First-principles data

CuSnO$_{2}$(100) surface [P4/nmm, No. 129], thickness t = 5.7 Å by PET-OMAD-S (machine-learned potential) => surface formation energy 0.57 J m-2
Sn$_{2}$Ge$_{5}$Si$_{5}$ [Pm, No. 6], P-for-Si substitution (P$_{\mathrm{Si}}$) (site 3 of 5), 1-in-10 replacement by optB86b-vdW (remark: doubtful: it includes the strain energy of another functional's geometry) => substitutional energy -0.10 eV
HfTaSe4 [P2/m] by PBE+D3(BJ) => average volume per atom 22.3 Å^3/atom
NaO$_{4}$I [C2/c, No. 15], N-for-O substitution (N$_{\mathrm{O}}$), 1-in-16 replacement by DFT-PBEsol (remark: doubtful: it relaxed to a cell whose proportions differ from the given one's by over 8%) => total spin magnetic moment of the cell 1 μB, largest local spin magnetic moment μ$_{spin}$ 0.557 μB
Ga$_{3}$Ge$_{2}$ [R$\bar{3}$m, No. 166], neutral vacancy on the Ga sublattice (V$_{\mathrm{Ga}}$) (next to 6 Ga and 6 Ge), supercell size: 35 atoms by DFT-PBE => average displacement of first-nearest-neighbor atoms away from the defect site -0.099 Å, greatest distance moved by any host atom 0.156 Å
Cs3RbAu7Sn2 [R3m] by PET-OMat-S (machine-learned potential) => E$_{f}$ -0.39 eV per atom
CoPtCu [P3m1] by MACE-MPA-0 (machine-learned potential) => compression modulus 184 GPa
ordered Ga$_{0.5}$Al$_{0.5}$Bi(11$\bar{2}$0) surface [P3m1, No. 156], thickness t = 11.2 Å by DFT-PBEsol => ionization potential (IP) 4.38 eV